According to r²SCAN, Al2AsSb (space group Pmn21) has an E_form of -0.43 eV per atom.